Simulation summary

1. Zr4RuAlC2 (space group P-6m2), (11-20) surface, 8.1 Å film: DFT-LDA workfunction 2.95 eV
2. ZnPtSr (space group Pnma), Pd substituting for Pt (Pd<sub>Pt</sub>), 1 in every 8 substituted: HSE06 hybrid DFT energy of substitution 0.39 eV
3. Hf<sub>3</sub>S<sub>4</sub>Te<sub>2</sub> (space group C2/m): SG4 (remark: doubtful: it includes the strain energy of another functional's geometry) formation energy per atom -1.29 eV per atom
4. CdLiRb<sub>2</sub>F<sub>6</sub> (space group Fm-3m), neutral Li on the Cd site (Li<sub>Cd</sub>), periodic cell with 40 atoms: r2SCAN+SOC (remark: doubtful: the average over energy may be far from the value at the Fermi level itself, and can even change the other way) near-Fermi-level density of states (DOS, window half-width ≈ 0.4 eV) 0.903 states/eV per atom
5. In<sub>3</sub>CuP<sub>2</sub>Te<sub>2</sub> (space group P-4m2), S substituting for P (S<sub>P</sub>), 1 in every 8 substituted: r2SCAN meta-GGA unit-cell parameter a 4.310 Å, lattice constant c 12.16 Å, average distance from the impurity site to the 4 nearest atoms 2.658 Å, per-atom volume change ΔV/V<sub>0</sub> 1.024 %
6. Al<sub>4</sub>CoIr<sub>2</sub>La (space group R-3m), Rh substituting for Ir (Rh<sub>Ir</sub>), 1 in every 8 substituted: r2SCAN meta-GGA unit-cell parameter a 4.167 Å, lattice constant c 27.00 Å, average distance from the impurity site to the 7 nearest atoms 2.524 Å, per-atom volume change ΔV/V<sub>0</sub> -0.013 %
7. AlZn<sub>2</sub>Au<sub>2</sub> (0 1 0) (space group Cmc2<sub>1</sub>), 13.7 Å thick film: PET-OMat-S (machine-learned potential) surface energy γ 0.90 J/m^2
8. KIO<sub>3</sub> (space group Pmn2<sub>1</sub>): r2SCAN meta-GGA calculated E<sub>g</sub> 2.75 eV; vs measured: KIO3 (P1): optical gap = 4.02 eV (single crystal, 298 K, optical absorption edge)
9. fergusonite NbLaO<sub>4</sub> (space group C2/c), Se substituting for O (Se<sub>O</sub>) (site 2 of 2), 1 in every 16 substituted: HSE06 hybrid DFT (remark: doubtful: it includes the strain energy of another functional's geometry) energy of substitution 4.43 eV
10. Zn<sub>2</sub>Co<sub>3</sub>Ge<sub>2</sub> (space group R-3m), Rh substituting for Co (Rh<sub>Co</sub>) (11-fold site), 1 in every 12 substituted: MS-PBEl (remark: doubtful: it includes the strain energy of another functional's geometry) energy of substitution -0.60 eV
11. SnNiIn (space group F-43m), neutral In on the Ni site (In<sub>Ni</sub>), 24-atom simulation cell, with respect to the elemental phases: DFT (PBEsol) defect formation enthalpy ΔH<sub>f</sub> 1.93 eV
12. EuHCl (space group P4/nmm): r2SCAN meta-GGA G<sub>VRH</sub> 28.61 GPa, Young's modulus (Voigt–Reuss–Hill average) 70.93 GPa, elastic stiffness coefficient c<sub>11</sub> 85.14 GPa, elastic stiffness coefficient c<sub>12</sub> 25.44 GPa, elastic stiffness coefficient c<sub>13</sub> 31.45 GPa, elastic stiffness coefficient c<sub>33</sub> 63.72 GPa